Computed values

Mo2Ru2CN3 [P3m1], at 4 GPa | LAK | density of states within about 0.2 eV of the Fermi level: 0.785 states/eV per atom